Computed values

Q: What does GGA-PBE give for cubic rubidium silicofluoride [Fm$\bar{3}$m]?
A: The average high-frequency dielectric constant is 1.878, the long-wavelength refractive index n$_∞$ averaged over polarisation directions is 1.370 and the birefringence (n$_e$ − n$_o$) is 0.000.
Experiment gives Rb2SiF6 (Fm-3m) a refractive index of 1.3534 (at 589 nm).

Q: What does GGA-PBE give for TiV$_2$WN$_4$ [Pmm2]?
A: The formation enthalpy is -1.10 eV per atom.